Calculated properties

According to ωB97M-V//ωB97X-D3(BJ), gaseous Bi(SH)3 (name: tris(sulfanyl)bismuth) has a Bi 6p character of the excess-electron orbital in the relaxed anion of 68 %, a S 3p character of the excess-electron orbital in the relaxed anion of 28 % and a r_rms (added-electron orbital, anion at its optimized geometry) of 2.2 Å.
At the ωB97M-V//ωB97X-D3(BJ) level, gaseous BiH3 (name: bismuth trihydride) (remark: the ion is at best metastable) shows a Bi 6p character of the excess-electron orbital in the relaxed anion of 48 %, a H 1s character of the excess-electron orbital in the relaxed anion of 37 %, an excess-electron MO fraction outside the free atoms' occupied AO shells (optimized anion) of 12 % and a r_rms (added-electron orbital, anion at its optimized geometry) of 2.5 Å.